DFT results

[r²SCAN+rVV10] Zn3(AsO4)2·8H2O (space group C2/m), at 300 K: median free path (heat carriers) = 23 nm
[r²SCAN] RbGaCr2O8 (space group C2/m), at 300 K: median free path (heat carriers) = 2.8 nm, median lifetime (heat carriers) = 1.7 ps
[r²SCAN+rVV10] PdS₂O₈ (space group C2/m), at 300 K: median free path (heat carriers) = 16 nm, median speed (heat carriers) = 2.7 km/s, median lifetime (heat carriers) = 4.7 ps
[r²SCAN] sodium bifluoride (NaHF₂) (space group R-3m), at 300 K: median free path (heat carriers) = 12 nm, median lifetime (heat carriers) = 4.1 ps
[r²SCAN] Ce₂CN₄ (space group P-3m1), at 300 K: median free path (heat carriers) = 34 nm, median lifetime (heat carriers) = 11 ps
[r²SCAN] anhydrite (calcium sulfate), at 300 K: median free path (heat carriers) = 14 nm, median speed (heat carriers) = 3.2 km/s, median lifetime (heat carriers) = 4.1 ps
[r²SCAN] hafnium carbodiimide (Hf(CN₂)₂) (space group Pbcn), at 300 K: median free path (heat carriers) = 21 nm, median lifetime (heat carriers) = 7.7 ps
[r²SCAN] calcium metavanadate (CaV₂O₆) (space group C2/c), at 300 K: median free path (heat carriers) = 5.1 nm, median lifetime (heat carriers) = 2.0 ps
[r²SCAN] SnSbO₄ (space group Cmmm), at 600 K: median free path (heat carriers) = 5.6 nm, median speed (heat carriers) = 3.2 km/s, median lifetime (heat carriers) = 1.8 ps
[r²SCAN] Cs₂LiNdB₂O₆ (space group Pbcm), at 300 K: median free path (heat carriers) = 7.0 nm, median speed (heat carriers) = 1.6 km/s, median lifetime (heat carriers) = 4.5 ps
[r²SCAN+U] quadruple perovskite Fe₄Cu₃GdO₁₂, at 600 K: median free path (heat carriers) = 16 nm, median speed (heat carriers) = 3.6 km/s, median lifetime (heat carriers) = 4.6 ps
[r²SCAN] barium squarate (BaC₄O₄) (space group I4/mcm), at 600 K: median free path (heat carriers) = 14 nm, median lifetime (heat carriers) = 4.4 ps
[r²SCAN+U] Rb2Ni(H2P2O7)2·2H2O (space group P-1), at 300 K: median free path (heat carriers) = 9.6 nm, median lifetime (heat carriers) = 4.4 ps
[r²SCAN+rVV10] yttrium oxynitrate (YO(NO₃)) (space group Pcca), at 300 K: median free path (heat carriers) = 6.8 nm, median speed (heat carriers) = 2.9 km/s, median lifetime (heat carriers) = 2.6 ps
[r²SCAN] thallium dodecahydro-closo-dodecaborate (Tl₂B₁₂H₁₂) (space group Fm-3), at 300 K: median free path (heat carriers) = 12 nm, median speed (heat carriers) = 1.3 km/s, median lifetime (heat carriers) = 10 ps
[r²SCAN] Cs2PtTeO6 (space group P-3m1), at 300 K: median free path (heat carriers) = 36 nm, median speed (heat carriers) = 7.3 km/s, median lifetime (heat carriers) = 5.4 ps
[r²SCAN+rVV10] Cu(HSeO3)2 (space group P21/c), at 300 K: median free path (heat carriers) = 14 nm, median lifetime (heat carriers) = 6.4 ps
[r²SCAN] Zr(C₂O₄)(OH)₂ (space group C2/c), at 300 K: median free path (heat carriers) = 26 nm, median lifetime (heat carriers) = 7.4 ps
[r²SCAN+U] BiMn₂O₆P (space group Pnma), at 300 K: median free path (heat carriers) = 7.9 nm, median lifetime (heat carriers) = 4.6 ps
[r²SCAN] TlZr₂P₃O₁₂ (space group R-3c), at 300 K: median free path (heat carriers) = 2.1 nm, median lifetime (heat carriers) = 0.99 ps
[r²SCAN+U] Nd₂CoS₂O₁₄Te₂ (space group P-1), at 300 K: median free path (heat carriers) = 19 nm, median lifetime (heat carriers) = 8.0 ps
[r²SCAN+U] Tb2Co(SO4)2(TeO3)2 (space group P-1), at 300 K: median free path (heat carriers) = 21 nm, median lifetime (heat carriers) = 8.6 ps
[r²SCAN] CdZr₄P₆O₂₄ (space group R-3), at 300 K: median free path (heat carriers) = 4.4 nm
[r²SCAN+rVV10] palladium nitrate (Pd(NO₃)₂) (space group P2₁/c), at 300 K: median free path (heat carriers) = 15 nm, median lifetime (heat carriers) = 6.0 ps
[r²SCAN+U] A-site-ordered perovskite Fe₄Cu₃LaO₁₂, at 300 K: median free path (heat carriers) = 99 nm, median lifetime (heat carriers) = 27 ps
[r²SCAN+U] Ca3Mo2Si3O12 (space group Ia-3d), at 600 K: median free path (heat carriers) = 21 nm, median speed (heat carriers) = 3.9 km/s, median lifetime (heat carriers) = 4.0 ps
[r²SCAN+rVV10] ZnS₂O₆F₂ (space group P-3), at 300 K: median free path (heat carriers) = 8.9 nm
[r²SCAN] ThOs4As12 (space group Im-3), at 600 K: median free path (heat carriers) = 15 nm, median speed (heat carriers) = 2.6 km/s, median lifetime (heat carriers) = 6.0 ps
[r²SCAN] Ta₃LaO₉ (space group Pnma), at 300 K: median free path (heat carriers) = 5.7 nm, median lifetime (heat carriers) = 1.7 ps
[r²SCAN] KZn4(BO3)3 (space group P2/c), at 300 K: median free path (heat carriers) = 5.9 nm, median lifetime (heat carriers) = 2.9 ps